{"compound": "Sn substituted at the Nb position in non-crystalline Ni60Nb40", "system": "mean over sites", "method": "PBEsol on r2SCAN geometries", "remark": "not checked against measurements; a learned potential made the glass; only 2 sites gave a value; sites were chosen for an easy hop of the host's atom", "vacancy exchange barrier with a neighboring Nb vacancy [eV]": 0.42}